- Zn2Hg2SeSTe2 in Pmm2: SevenNet-0 (machine-learned potential) energy of formation -0.36 eV/atom